Calculations on a lone Fe ad-atom on Rh(110) with GGA-PBEsol yield a shortest distance to an Rh atom at the transition state of the lowest-barrier hop of 2.31 Å, a vertical distance above the clean surface's outermost atom at the saddle of the minimum-barrier hop of 1.05 Å, a Bader charge at the saddle point of the lowest-barrier hop of 0.49 e and a size of the adatom's Hirshfeld spin moment at the activated state of the easiest hop of 3.30 μ_B.